Crystal, Symmetry, Theory, Remark, Energy of mixing from ZrO2 and SnO2 in the Pbca structure [meV/atom]
Zr5Sn3O16, P1, LDA, doubtful: it includes the strain energy of another functional's geometry, 14.68